DFT results

Within PBE, orthorhombic GeNi₂SiY₃ (space group Pbcm) is found to have a net magnetic moment μ of 0.00 μB/atom.

Measurements on GaP (F-43m) find an electron mass of 0.254 m_e (n-type, cyclotron mass, B along [100], pulsed-field cyclotron resonance). GaP (gallium phosphide) (biaxially strained by -2% in the (110) plane) was studied in PBEsol, where its conduction-band effective mass equals 0.37 m₀.

tetragonal GaGeSbSe₄ (space group I-4m2) was studied in LDA, where its lattice parameter a equals 5.487 Å, its lattice parameter c equals 10.59 Å, its density ρ equals 6.038 g/cm^3, its average nearest-neighbor distance ⟨d_NN⟩ equals 2.667 Å, its shortest Ge–X distance (X in the first shell) equals 2.729 Å and its longest Ge bond length in the first coordination shell equals 2.746 Å.

trigonal AlBiGa₄N₆ (space group P3m1) was studied in PET-MAD-S 1.6 (machine-learned potential) (remark: without LO-TO splitting), where its ω_max(Γ) equals 731 1/cm.